Task: estimate the BEEF-vdW on rev-vdW-DF2 geometries result for an ordered monolayer of the thiol C10H5F17S (R-SH → RS* + H*, R = 1H,1H,2H,2H-perfluorodecyl, H* on a surface anion) on uncovered (0001) surface of the hexagonal phase of La₂O₃ (remark: this kind of calculation missed its lab check; at one density or more, includes a rearrangement of the surface).
Answer: most favourable monolayer density in terms of energy per molecule (of 2.49, 2.99 and 3.74) 3.74 molecules/nm²

Q: What does rev-vdW-DF2 give for an ordered monolayer of the phosphonic acid C6H2F5O3P (R-PO(OH)2 → RPO3H* + H*, R = pentafluorophenyl, H* on a surface anion) on rutile SnO₂, clean (110) surface (remark: this kind of calculation missed its lab check; sensitive to the slab's thickness; at one density or more, protons moved, so the layer isn't quite the equation's product)?
A: The most favourable monolayer density in terms of energy per molecule (of 1.86, 2.33 and 3.11) is 1.86 molecules/nm².

Task: estimate the r2SCAN+rVV10 on rev-vdW-DF2 geometries result for an ordered monolayer of the carboxylic acid C5H10O2 (R-COOH → RCOO* + ½ H2, R = butyl) on bare (111)-oriented nickel surface (remark: this kind of calculation missed its lab check).
Answer: most favourable monolayer density in terms of energy per molecule (of 3.85, 4.81 and 5.5) 3.85 molecules/nm²

Task: estimate the r2SCAN+rVV10 on rev-vdW-DF2 geometries result for an ordered monolayer of the alkyne C20H38 (R-C≡CH → RCC* + ½ H2, R = octadecyl) on bare (111)-oriented iridium surface (remark: this kind of calculation missed its lab check).
Answer: most favourable monolayer density in terms of energy per molecule (of 3.93, 4.49 and 5.24) 3.93 molecules/nm²

Q: What does BEEF-vdW on rev-vdW-DF2 geometries give for an ordered monolayer of the thiol C12H26S (R-SH → RS* + ½ H2, R = dodecyl) on bare WC(0001), ending in W (remark: this kind of calculation missed its lab check)?
A: The most favourable monolayer density in terms of energy per molecule (of 3.9, 4.55 and 5.47) is 3.90 molecules/nm².

Task: estimate the BEEF-vdW on rev-vdW-DF2 geometries result for an ordered monolayer of the phosphonic acid C12H24F3O3P (R-PO(OH)2 → RPO3H* + H*, R = 12,12,12-trifluorododecyl, H* on a surface anion) on bare anatase TiO2(101) (remark: this kind of calculation missed its lab check; at one density or more, protons moved, so the layer isn't quite the equation's product).
Answer: most favourable monolayer density in terms of energy per molecule (of 2.58, 3.45 and 3.88) 2.58 molecules/nm²

Task: estimate the optB88-vdW on rev-vdW-DF2 geometries result for an ordered monolayer of the carboxylic acid C7H6O2 (R-COOH → RCOO* + H*, R = phenyl, H* on a surface anion) on unfunctionalized AlN(101̄0) (remark: this kind of calculation missed its lab check).
Answer: most favourable monolayer density in terms of energy per molecule (of 2.59, 3.24 and 4.32) 3.24 molecules/nm²

Q: What does r2SCAN+rVV10 on rev-vdW-DF2 geometries give for an ordered monolayer of the phosphonic acid C6H2F5O3P (R-PO(OH)2 → RPO3H* + ½ H2, R = pentafluorophenyl) on bare (110)-oriented tantalum surface (remark: this kind of calculation missed its lab check)?
A: The most favourable monolayer density in terms of energy per molecule (of 3.26, 3.72 and 4.35) is 3.26 molecules/nm².

Task: estimate the optB88-vdW on rev-vdW-DF2 geometries result for an ordered monolayer of the thiol C4H10S (R-SH → RS* + H*, R = butyl, H* on a surface anion) on rutile GeO₂, clean (110) surface (remark: this kind of calculation missed its lab check; sensitive to the slab's thickness; at one density or more, not every molecule is bonded to the surface; at one density or more, protons moved, so the layer isn't quite the equation's product).
Answer: most favourable monolayer density in terms of energy per molecule (of 2.8, 3.74 and 4.2) 2.80 molecules/nm²

Q: What does rev-vdW-DF2 give for an ordered monolayer of the alkene C14H28 (Ge-H* + R-CH=CH2 → Ge-CH2CH2R*, R = dodecyl) on Ge(111), with one H on each top Ge atom (remark: this kind of calculation missed its lab check)?
A: The packing density with the lower energy per molecule (3.61 vs. 4.81) is 4.81 molecules/nm².

Q: What does BEEF-vdW on rev-vdW-DF2 geometries give for an ordered monolayer of the amine C12H27N (R-NH2 → RNH2*, R = dodecyl) on β-Ga₂O₃, clean (010) surface (remark: this kind of calculation missed its lab check; at one density or more, includes a rearrangement of the surface)?
A: The most favourable monolayer density in terms of energy per molecule (of 1.46, 2.91 and 4.37) is 1.46 molecules/nm².

Q: What does optB88-vdW on rev-vdW-DF2 geometries give for an ordered monolayer of the alcohol C18H38O (R-OH → RO* + ½ H2, R = octadecyl) on unfunctionalized NiAl(110) (remark: this kind of calculation missed its lab check)?
A: The packing density with the lower energy per molecule (3.46 vs. 4.33) is 4.33 molecules/nm².

Q: What does rev-vdW-DF2 give for an ordered monolayer of the phosphonic acid C2H7O3P (R-PO(OH)2 → RPO3H* + ½ H2, R = ethyl) on bare RuAl(110) (remark: this kind of calculation missed its lab check; r2SCAN+rVV10's magnetism here may be an artefact)?
A: The packing density with the lower energy per molecule (3.19 vs. 3.99) is 3.99 molecules/nm².

Q: What does optB88-vdW on rev-vdW-DF2 geometries give for an ordered monolayer of the alcohol C12H26O (R-OH → RO* + H*, R = dodecyl, H* on a surface anion) on unfunctionalized RuO₂(110) (remark: this kind of calculation missed its lab check; r2SCAN+rVV10's magnetism here may be an artefact; at one density or more, protons moved, so the layer isn't quite the equation's product; at one density or more, without spin, though the layer may be magnetic)?
A: The most favourable monolayer density in terms of energy per molecule (of 2.55, 3.4 and 5.1) is 2.55 molecules/nm².

Task: estimate the rev-vdW-DF2 result for an ordered monolayer of the thiol C11H24OS (R-SH → RS* + H*, R = 11-hydroxyundecyl, H* on a surface anion) on unfunctionalized GaN(101̄0) (remark: this kind of calculation missed its lab check).
Answer: most favourable monolayer density in terms of energy per molecule (of 2.43, 3.04 and 4.06) 4.06 molecules/nm²

Q: What does BEEF-vdW on rev-vdW-DF2 geometries give for an ordered monolayer of the amine C12H27N (R-NH2 → RNH2*, R = dodecyl) on unfunctionalized TiC(100) (remark: this kind of calculation missed its lab check)?
A: The most favourable monolayer density in terms of energy per molecule (of 3.57, 4.29 and 5.36) is 4.29 molecules/nm².